Simulation summary

CsCdAs [P4/nmm, tetragonal] / DFT-PBEsol / bulk modulus B: 21 GPa
La2Ni8SiGe [Immm, orthorhombic] / DFT-PBEsol / bulk modulus B: 151 GPa
BaTiN2 [P4/nmm, tetragonal] / DFT-PBEsol / bulk modulus B: 114 GPa
Na2BiSbSe4 [P2/m, monoclinic] / MACE-MPA-0 (machine-learned potential) / bulk modulus B: 33 GPa
ScLiZnAl [F-43m, cubic] / PBEsol+SOC / bulk modulus B: 74 GPa
Hf2ZrRh [P4/mmm, tetragonal] / PET-MAD-S 1.6 (machine-learned potential) / bulk modulus B: 105 GPa
HfPtS3Te [P3m1, trigonal] / HSE06+D3(BJ) / bulk modulus B: 50 GPa
MgCu2SnOSe3 [Cm, monoclinic] / DFT-PBEsol / bulk modulus B: 69 GPa
Pb2Zn2STe2Se [Pm, monoclinic] / DFT-PBEsol / bulk modulus B: 36 GPa
Li4OBrI [I4mm, tetragonal] / DFT-PBEsol / bulk modulus B: 28 GPa
Rb2As2Cl3F5 [P1, triclinic] / PET-MAD-S 1.6 (machine-learned potential) / bulk modulus B: 11 GPa
Cd5S2SeTe2 [C2/m, monoclinic] / MACE-MPA-0 (machine-learned potential) / bulk modulus B: 41 GPa